r2SCAN meta-GGA gives RbLi₂Ga₂(BO₃)₃ (space group P2/c) (at 600 K) a frequency at 50% cumulative lattice thermal conductivity for 100 nm grains of 77 cm⁻¹.